Computed values

HSE06 hybrid DFT gives P replacing Si neighboring C replacing N in beta-Si<sub>3</sub>N<sub>4</sub> [P6<sub>3</sub>/m, hexagonal] (charge -1, spin 1/2, on the N site with 3 Si at a mean 1.74 Å, about Cs symmetry, nucleus: Si with 4 N at 1.71 to 1.74 Å, 5.87 Å from the atom with the most spin, mean of 2 alike) (remark: this charge is never the stable one) a net spin on the atom (in its Voronoi cell) of 0.006 electrons, a net s spin on the atom (in its PAW sphere) of 0.002 electrons, a net p spin on the atom (in its PAW sphere) of 0.002 electrons and a net d spin on the atom (in its PAW sphere) of 0.001 electrons.